DFT results

When Li$_{2}$KAgF$_{4}$ (I-4, no. 82) is calculated with PBE (remark: doubtful: the cell and its end members may not have kept one structure), the mixing energy relative to LiAgF$_{2}$ and LiKF$_{2}$ in the I-42d structure is 3.470 meV per atom.